Computed values

[PBEsol on r²SCAN+rVV10 geometries] nitrogen vacancy located in the (21-30) 180° domain wall of wurtzite-structure AlN, inversion domain boundary (IDB*) stepping via migration of its kinks, kink spacing 2½ cells, -2% biaxial strain normal to the polar axis, q = +1, 81 Å² of wall per defect (remark: not checked against measurements): intrinsic domain-wall motion barrier (no defect) for the same wall area = 1.161 eV
[B2GP-PLYP-D3(BJ)//ωB97X-D3(BJ)] gas-phase ion-pair formation e⁻ + HfCl3(OPh) → HfCl3⁺ + OPh⁻ + e⁻ (remark: not checked against measurements): thermochemical reaction threshold ΔE(0 K) = 10.24 eV
[PBE0-D4//rev-vdW-DF2] solid Ni(C6H14NO)2 (C6H14NO has SMILES CN(C)C(C)(C)C[O-]), molecular lattice, primitive orthorhombic, sp. gr. Pbca, Z = 4 (remark: the same calculation in rev-vdW-DF2 missed its lab check on differences between like compounds; melting and decomposition are ignored; this method overstates metal-organics' vapor pressures, on average over tenfold): log10 VP (Pa, 25 °C) = -1.9, log10 VP (Pa, 125 °C) = 2.7, log10 VP (Pa, 175 °C) = 4.2, log10 VP (Pa, 225 °C) = 5.4, temperature at which the vapour pressure of the solid reaches 1 Torr = 382 K
[HSE06 ΔSCF on r²SCAN+rVV10 geometries] pristine (0001) facet of α-phase Al2O3, C atom (bonded to 3 H and C) of intact adsorbed Pt(MeCp)Me3, coverage 0.73 × 10¹⁴ cm⁻² (remark: not checked against measurements): core-level C 1s binding-energy shift (relative to C bonded to 3 H and C in gaseous Pt(MeCp)Me3) = -0.67 eV